Computed values

Formula, Space group, System, experiment, Method, Result
TlLaO₂, P3̄m1, -, -, r2SCAN+rVV10, net magnetization 0.0 Bohr magnetons per atom
Ba₃PbO, Imma, non-spin-polarized, -, PBE, volumetric mass density 6.28 g/cc; E_coh per atom 3.73 eV atom⁻¹; DOS(EF) 0.04 per eV per atom
AuAcO2, R-3m, -, -, r2SCAN+rVV10, volumetric mass density 9.06 g/cc; E_hull (compound itself excluded from the hull) 105 meV/atom; E_coh per atom 5.67 eV atom⁻¹
"GaAs: GaAs with 1 B and 2 H added, and 1 Ga removed, in charge state −2, structure b9acfc", -, -, -, PBEsol, total energy change from the initial state 0.72 eV
Ca₅Sb₃F, Pnma, Hᵢ, -, "the study of a defect (r2SCAN, against HSE06's band edges)", "defect formation energy (DFE) with EF at the center of the band gap, under defect-favoring growth conditions 1.23 eV; formation energy of H_i⁺ at the VBM 0.74 eV"
"In2O3: In2O3 with 1 Ga, 1 O and 1 H added, and 1 In removed, in charge state +1, structure cf05d5", -, -, -, PBEsol, total energy change from the initial state 0.14 eV
CaAgSi, Pnma, (101) surface, -, r²SCAN, electron work function 2.8 eV
LuZrPd₂, P4/nmm, Hᵢ, -, r²SCAN, binding energy of an extra hydrogen atom to the host lattice 0.78 eV; ΔV_rel(H_i) 2.8 Å^3; ΔM_tot of the cell on adding one H atom 0.00 μB
ThCu₂Sb₂, P3̄m1, -, -, r2SCAN+rVV10, net magnetization 0.0 Bohr magnetons per atom
ZrGa2, P4/nmm, (001) surface, -, r²SCAN, electron work function 4.0 eV
LaY, P6₃/mmc, -, -, PBE, heat of formation 0.0 eV atom⁻¹
Na2S, P63/mmc, -, "Na2S (cubic, Fm-3m): formation enthalpy = -372 kJ/mol (298 K)", r²SCAN, heat of formation -1.2 eV atom⁻¹
Nb₃NiSi₃, C2/m, -, -, r²SCAN, volume per atom 15 A^3/atom
HgSb2S4, C2/m, -, -, r2SCAN+rVV10, net magnetization 0.0 Bohr magnetons per atom
Rh2PdPt, R3m, -, -, r²SCAN, volumetric mass density 14.60 g/cc; E_hull (compound itself excluded from the hull) 31 meV/atom; E_coh per atom 5.16 eV atom⁻¹; DOS(EF) 1.56 per eV per atom
RaPtP, P2₁/c, -, -, r²SCAN, heat of formation -1.1 eV atom⁻¹
RbLuSe₂, P6₃/mmc, -, -, r2SCAN+rVV10, volumetric mass density 5.98 g/cc; E_hull (compound itself excluded from the hull) -188 meV/atom; E_coh per atom 4.66 eV atom⁻¹
PtS₂, P2₁/c, -, "PtS2 (hexagonal, P-3m1): density = 7.66 g/cm³ (powder)", r2SCAN+D4, volumetric mass density 7.27 g/cc; E_hull (compound itself excluded from the hull) 53 meV/atom
Ir₇Al, Fm3̄m, Hᵢ, -, PBEsol, binding energy of an extra hydrogen atom to the host lattice -0.51 eV; ΔV_rel(H_i) 2.6 Å^3; ΔM_tot of the cell on adding one H atom 0.00 μB
"WSe2: monolayer WSe2 with 1 Au, 1 F and 2 W added, and 3 Se removed, structure fe1cbe", -, -, -, PBEsol, total energy change from the initial state -4.59 eV
PtIn₂, Fm3̄m, -, -, r2SCAN+rVV10, heat of formation -0.6 eV atom⁻¹
Na₂TiTeO₆, P3̄1c, -, -, r²SCAN, volumetric mass density 4.23 g/cc; E_hull (compound itself excluded from the hull) 18 meV/atom; E_coh per atom 4.73 eV atom⁻¹
Ba₃In₂O₅Se, P4/mmm, start: r²SCAN, -, G0W0 from r2SCAN, minimum direct G0W0 band gap (r2SCAN starting point) 2.09 eV; minimum direct gap minus fundamental gap from G0W0 on top of r2SCAN 0.00 eV
CaNi₂As₂, I4/mmm, "(001) surface, non-spin-polarized", -, PBE, surface formation energy 0.8 J/m^2
"B(tBu)(SMe)2, 280 °C", -, -, -, PBE-D3, ETS on oxide 0.28 eV; ΔE_rxn on oxide -0.53 eV; log (base 10) of the selectivity factor for oxide 1.00; log10 of the dose required to coat the hole (Pa·s) 5.10
Li2PdCl6, P-31m, -, -, r2SCAN+rVV10, heat of formation -1.2 eV atom⁻¹
LuRuSi, P4/nmm, -, -, r²SCAN, volumetric mass density 9.20 g/cc; E_hull (compound itself excluded from the hull) 31 meV/atom; E_coh per atom 5.94 eV atom⁻¹; DOS(EF) 0.52 per eV per atom
Pt2NiGa, P4/mmm, "(111) surface, no spin", -, r²SCAN, electron work function 5.0 eV
ThAu2, P6/mmm, -, -, r2SCAN+rVV10, heat of formation -0.8 eV atom⁻¹
SiF2I(CN), -, -, -, r2SCAN-D4, U_latt 57.2 kJ mol⁻¹; volume occupied by one mole 77.5 cm³/mol
KSr5TaO8, Immm, -, -, r²SCAN, heat of formation -3.0 eV atom⁻¹
Ir₃B₂, I4/mmm, (103) surface, -, RPBE, RPBE adsorption energy of N -0.25 eV; RPBE adsorption energy of O -0.36 eV; RPBE adsorption energy difference E_ads(N) − E_ads(O) 0.11 eV